tristrontium tungstate (Sr3WO6) [R-3], temperature: 900, phases: crystal by r2SCAN+rVV10 => AIMD crystal volume at 900 K 16.23 Å³/atom